Simulation summary

At the DFT (r2SCAN) level, ZrNi2P2 (P-3m1) shows a density of states within about 0.2 eV of the Fermi level of 0.720 states/eV per atom, a Drude plasma energy (mean over directions) of 5.230 eV, a Drude plasma energy (in the basal plane) of 5.017 eV, a Drude plasma energy (along c) of 5.631 eV, a resistivity times mean free path, ρλ (mean over directions) of 8.757 10⁻¹⁶ Ω m² and a resistivity times mean free path, ρλ (in the basal plane) of 9.332 10⁻¹⁶ Ω m². At the AM05 level, Ta3B4 (Immm, No. 71) shows a density of states within about 0.2 eV of the Fermi level of 0.262 states/eV per atom. At the DFT-PBEsol level, ZnTi4 (I4/mmm, No. 139) ((100) in-plane biaxial strain of -2.4%) shows a density of states within about 0.2 eV of the Fermi level of 1.162 states/eV per atom, an energy relative to the unstrained cell of 10.77 meV/atom and a mean in-plane stress, positive in tension of -4.469 GPa. At the DFT-PBEsol level, Ga2ZnAuBa (I-4m2, No. 119) shows a density of states within about 0.2 eV of the Fermi level of 0.608 states/eV per atom, a Drude plasma energy (mean over directions) of 4.851 eV, a Drude plasma energy (in the basal plane) of 4.922 eV, a Drude plasma energy (along c) of 4.708 eV, a resistivity times mean free path, ρλ (mean over directions) of 13.52 10⁻¹⁶ Ω m² and a resistivity times mean free path, ρλ (in the basal plane) of 12.15 10⁻¹⁶ Ω m². According to DFT (r2SCAN), BaCu2Si (R-3m) has a density of states within about 0.2 eV of the Fermi level of 0.403 states/eV per atom, a mean Fermi velocity of 5.874 10⁵ m/s, a Drude plasma energy (mean over directions) of 4.569 eV, a Drude plasma energy (in the basal plane) of 5.265 eV, a Drude plasma energy (along c) of 2.678 eV and a resistivity times mean free path, ρλ (mean over directions) of 17.14 10⁻¹⁶ Ω m². At the DFT-PBEsol level, Ta3Ti (P4/nmm, No. 129) (keeping the TiV3 lattice) shows a density of states within about 0.2 eV of the Fermi level of 1.268 states/eV per atom. According to AM05, Zr3NbC2N2 (Cmmm, No. 65) (keeping the HfZr3C2N2 lattice) has a density of states within about 0.2 eV of the Fermi level of 0.326 states/eV per atom. At the MN12-SX level, Ni3S (Cmcm, No. 63) shows a density of states within about 0.2 eV of the Fermi level of 0.287 states/eV per atom.